compound	case	method	remark	result
4H-SiC(0001), with one OH on each top Si atom	C atom (bonded to 3 H and C; one of 2 alike) of intact adsorbed AlMe2(OiPr), coverage 1.02 per nm²	r2SCAN ΔSCF on r2SCAN+rVV10 geometries	not checked against measurements; an idealized termination	C 1s BE shift from gas-phase Al(CH3)2(OiPr) (reference atom: C bonded to 3 H and C) -0.84 eV; initial-state part of the C 1s shift (relative to C bonded to 3 H and C in gaseous AlMe2(OiPr)) 0.20 eV; screening contribution to the C 1s CLS vs. C bonded to 3 H and C in gas-phase Me2AlOiPr -1.04 eV
gaseous Ni(C2H4)(CO)	name: carbonyl(ethylene)nickel	G0W0@ωB97X-D3(BJ)//ωB97X-D3(BJ)	not checked against measurements	E_B of occupied level 7 (numbered from the HOMO, degenerate levels grouped) 14.8 eV; E_B of occupied level 8 (numbered from the HOMO, degenerate levels grouped) 15.2 eV; E_B of occupied level 9 (numbered from the HOMO, degenerate levels grouped) 15.6 eV; E_B of occupied level 10 (numbered from the HOMO, degenerate levels grouped) 16.2 eV; E_B of occupied level 11 (numbered from the HOMO, degenerate levels grouped) 18.7 eV; E_B of occupied level 12 (numbered from the HOMO, degenerate levels grouped) 19.6 eV